rhombohedral GaBiO3 (R3c) by r²SCAN -> lowest optical phonon frequency at Γ (imaginary shown as negative) 81.47 cm^-1, average lattice thermal conductivity at room temperature 4.211 W m-1 K-1, in-plane (⊥ c) lattice thermal conductivity at room temperature 3.975 W m-1 K-1, mean phonon thermal conductivity κph at room temperature, excluding phonon-isotope scattering 4.213 W m-1 K-1
tetragonal Au4Ti (I4/m) by PBEsol+DMFT -> largest long-lived d-shell local moment in the paramagnetic state 0.342 Bohr magnetons, maximum short-time (τ = 0) d-shell moment 1.685 Bohr magnetons, ratio of the quasiparticle effective mass to the band mass 1.292
tetragonal PbHgS2 (P-4m2), under an applied pressure of 0.5 GPa by GLLB-SC -> calculated VBM–CBM gap 1.3 eV
hexagonal RbCsS (P63/mmc) by PBEsol -> formation energy per atom -1.0 eV/atom
monoclinic ZnHg2CdS4 (Cm) by r²SCAN -> average volume per atom 24 Å^3/atom
tetragonal RuNb2 (I4/mcm), cell parameters taken from Nb2Fe by HSE06 -> electronic DOS in a window of about ±0.2 eV centered on the Fermi energy 0.692 states/eV per atom
tetragonal AuCl (I41/amd), +3% isotropic strain within the (001) plane by r²SCAN (remark: doubtful) -> mean distance to the closest neighbouring atom 2.306 Å, minimum first-shell coordination distance d_min of Au 2.306 Å, longest Au bond length in the first coordination shell 2.306 Å
trigonal Al3InP3As (P3m1) by MACE-MPA-0 (machine-learned potential) -> formation energy per atom -0.5 eV/atom
rhombohedral BiIn2Se (R-3m) by PET-OMat-S (machine-learned potential) -> average volume per atom 29 Å^3/atom
BaIrPdO6 (P312), -2.4% biaxial strain in the (0001) plane by MACE-MPA-0 (machine-learned potential) -> average volume per atom 15 Å^3/atom
monoclinic Au2AsPO8 (C2) by r²SCAN -> ⟨ε∞⟩ 3.934, n∞ (orientational average) 1.984
trigonal Zn2Mg2S3Se (P3m1), uniaxial strain ε = -1% along [11-20] by PBEsol (remark: without LO-TO splitting) -> highest Γ-point phonon frequency 384 cm^-1
tetragonal AgRuSr2N (P4/mmm) by PBEsol (remark: without LO-TO splitting) -> highest Γ-point phonon frequency 727 cm^-1
cubic Al2NiRu (Fm-3m) by PBEsol -> bulk modulus B 196 GPa
trigonal AlGa2BSb4 (P3m1), +2% isotropic strain within the (0001) plane by rev-vdW-DF2 -> average volume per atom 28 Å^3/atom
monoclinic PbB2SeS3 (C2) by SCAN (remark: doubtful: it includes the strain energy of another functional's geometry) -> enthalpy of mixing ΔH_mix from the I422 end members PbB2Se4 and PbB2S4 3.499 meV atom⁻¹
orthorhombic RuTi3CN (Imm2) by r²SCAN -> density 5.985 g/cm³, mean distance to the closest neighbouring atom 2.003 Å, lattice constant a 4.164 Å, cell length b 4.181 Å, c 8.626 Å, mean Ru-site bond distance (CN = 3) 2.072 Å
orthorhombic Ga2AgCaSi (Imm2) by PBEsol -> polycrystalline longitudinal sound velocity 4.694 km/s, isotropic aggregate VS 2.584 km/s, Debye temperature from elastic constants 322.0 K
orthorhombic NbHfC (Pmn21) by optB86b-vdW -> electronic DOS in a window of about ±0.2 eV centered on the Fermi energy 0.414 states/eV per atom
SrB2C2 (P4/mbm) by PBEsol -> average volume per atom 12 Å^3/atom
orthorhombic Zn2Nb (Immm), cell parameters taken from NbPd2 by PBEsol -> calculated VBM–CBM gap 0.0 eV
tetragonal SiO2 (I-4) by r²SCAN (remark: doubtful: two programs disagree under PBEsol) -> mean distance to the closest neighbouring atom 1.610 Å
rhombohedral GaZr2C (R-3m) by WC -> calculated VBM–CBM gap 0.0 eV
CsAlS2 (C2/c), +2.4% uniaxial strain along [010] by r²SCAN -> lowest optical phonon frequency at Γ (imaginary shown as negative) 38.52 cm^-1, ⟨ε∞⟩ 3.223, n∞ (orientational average) 1.795